Formula, System, Theory, Remark, Result
P absorbed interstitially just beneath the NiSi(111) surface with Ni/Si termination, "axes b < a < c, 1.3 P atoms/nm², most stable site 2.15 to 4.3 Å deep", rev-vdW-DF2, "metastable, as a structure with a displaced host atom lies over 1 eV lower", frozen-host frequency of the lowest-lying of the three vibrational modes of the phosphorus atom 253 1/cm; median of the three phosphorus vibration frequencies in the rigid-lattice approximation 338 1/cm; highest of the three P normal-mode frequencies in a rigid host 372 1/cm
transition state for P penetration into the Ir(111) surface, "1.7 P atoms/nm², between its most stable site on the surface and that 2.15 to 4.3 Å deep", rev-vdW-DF2, the saddle leads to a state with a displaced host atom, lower frequency of the two P modes orthogonal to the reaction coordinate in a rigid host 290 1/cm; higher of the two P vibrational frequencies perpendicular to the path (host atoms fixed) 515 1/cm
subsurface interstitial P under the Al-terminated γ-TiAl(110) surface, "indices of the four-atom cell, 1.5 P atoms/nm², most stable site 2.15 to 5 Å deep", rev-vdW-DF2, "metastable, as a structure with a displaced host atom lies over 1 eV lower", frozen-host frequency of the lowest-lying of the three vibrational modes of the phosphorus atom 381 1/cm; median of the three phosphorus vibration frequencies in the rigid-lattice approximation 448 1/cm; highest of the three P normal-mode frequencies in a rigid host 468 1/cm
atomic P on the Al-terminated θ-CuAl2(001) surface, "P areal density 1.4 nm⁻², minimum-energy site", rev-vdW-DF2, -, frozen-host frequency of the lowest-lying of the three vibrational modes of the phosphorus atom 203 1/cm; median of the three phosphorus vibration frequencies in the rigid-lattice approximation 246 1/cm; highest of the three P normal-mode frequencies in a rigid host 309 1/cm
P at a subsurface interstitial site of Al-terminated RuAl(100), "P areal density 1.4 nm⁻², energetically preferred site between 2.15 and 4.3 Å deep", rev-vdW-DF2, "metastable, as a structure with a displaced host atom lies over 1 eV lower", frozen-host frequency of the lowest-lying of the three vibrational modes of the phosphorus atom 462 1/cm; median of the three phosphorus vibration frequencies in the rigid-lattice approximation 464 1/cm; highest of the three P normal-mode frequencies in a rigid host 501 1/cm